Calculated properties

- triclinic Li2W2O7 in P-1, #2, substitutional magnesium impurity at the lithium site (Mg_{Li}), Wyck. 2i, x/a = 0.14, y/b = 0.5, z/c = 0.77: r²SCAN with HSE06 band edges (remark: further charges may be stable) transition level ε(+1/0) measured from the VBM 3.71 eV, transition level ε(+1/0) measured down from the CBM 1.40 eV
- rhombohedral Mg3TeO6 in R-3, #148, oxygen self-interstitial (O_{i}): HSE transition level ε(+2/+1) measured from the VBM 0.77 eV, transition level ε(+2/+1) measured down from the CBM 4.33 eV, transition level ε(+1/0) measured from the VBM 1.15 eV, transition level ε(+1/0) measured down from the CBM 3.95 eV, transition level ε(0/-2) measured from the VBM 3.48 eV, transition level ε(0/-2) measured down from the CBM 1.62 eV
- 2H-AlN, substitutional oxygen impurity at the nitrogen site neighboring a substitutional titanium impurity at the aluminum site (O_{N}–Ti_{Al}): PBE0 (remark: at or just beyond a band edge in HSE06) transition level ε(-1/-2) measured from the VBM 5.99 eV, transition level ε(-1/-2) measured down from the CBM 0.33 eV
- Be2GeSiAs4 in I-4, O on As's site: r²SCAN with HSE06 band edges transition level ε(+1/0) measured from the VBM 0.16 eV, transition level ε(+1/0) measured down from the CBM 1.09 eV, transition level ε(0/-1) measured from the VBM 0.66 eV, transition level ε(0/-1) measured down from the CBM 0.60 eV